r2SCAN predicts that orthorhombic Ca<sub>2</sub>CdAsSb (Cmc2<sub>1</sub>) has a hole effective mass (harmonic mean over directions) of 0.423 m_0.